Calculated properties

crystal & space group & case & method & atomic volume [A^3/atom] \\
\hline
MgCd2HgTe4 & Pm & - & BEEF-vdW & 37 \\
monoclinic InGaAl2N3As & #6 & - & r2SCAN meta-GGA & 14 \\
Sr3PbS4 & Pm-3m & - & r2SCAN meta-GGA & 27 \\
monoclinic VZn2Ga & #12 & - & PET-OMat-S (machine-learned potential) & 14 \\
tetragonal Li2InGaSe4 & #82 & P = 8 GPa & DFT (PBEsol) & 21 \\
GaBNP & Pmc21 & -1.2% uniaxial strain along [100] & DFT (PBEsol) & 12 \\
tetragonal YCu4Zn2 & #139 & ε_biax = +2.25% in the (001) plane & HSE06 hybrid DFT & 16 \\
chalcopyrite zinc silicon phosphide & - & uniaxial [110] strain of -1% & HSE06 hybrid DFT & 19 \\